Simulation summary

Compound & Space group & Case & Method & Remark & Result \\
\hline
cristobalite-like GeSe2 & No. 122 & point defect Mg_i, chemical potentials referenced to the elemental phases & r2SCAN+rVV10 with HSE06 band edges & a lower state may be missing; not checked against measurements & formation energy ΔE_f with the Fermi level at the center of the bandgap -1.10 eV; thermodynamically stable charge state at E_F = E_VBM + E_g/2 2 e \\
dissociative electron attachment to gas-phase C2F5Br giving CF2BrCF2⁻ (a weakly bound complex of fragments) + F & - & parent molecule: bromopentafluoroethane & CCSD(T)//ωB97X-D3(BJ) & not checked against measurements & thermochemical threshold at 0 K 2.44 eV \\